Computed values

Compound  Symmetry  Method  Result
YbAl$_{2}$ (ytterbium dialuminide)  Fd-3m  r²SCAN  plasma frequency 4.45 eV; rms Fermi velocity 4.41 ×10⁵ m/s; resistivity times mean free path 11.4 ×10⁻¹⁶ Ω m²
PtGaCrO$_{6}$  P4$_{2}$nm  r²SCAN  plasma frequency 0.57 eV; rms Fermi velocity 1.53 ×10⁵ m/s; resistivity times mean free path 259 ×10⁻¹⁶ Ω m²; lowest plasma frequency 0.26 eV; highest plasma frequency 0.67 eV; resistivity times mean free path along best axis 193 ×10⁻¹⁶ Ω m²
Ba5SrAs4  Immm  r²SCAN+rVV10  plasma frequency 0.26 eV; rms Fermi velocity 2.44 ×10⁵ m/s; lowest plasma frequency 0.18 eV; highest plasma frequency 0.34 eV
Pd$_{5}$Zn  C2/m  r²SCAN  plasma frequency 5.09 eV; rms Fermi velocity 3.40 ×10⁵ m/s; resistivity times mean free path 8.08 ×10⁻¹⁶ Ω m²; lowest plasma frequency 4.06 eV; highest plasma frequency 5.81 eV; resistivity times mean free path along best axis 6.24 ×10⁻¹⁶ Ω m²